First-principles data

compound  space group  case  functional  remark  DOS near E_F (about ±0.2 eV) [states/eV per atom]
CrSi  P213  (001) surface, 11.4 Å film  LDA  doubtful  0.991